DFT results

With r2SCAN, we obtain for CO₂ (space group P4₂/mnm) an energy relative to the Cc structure of 1034 meV/atom.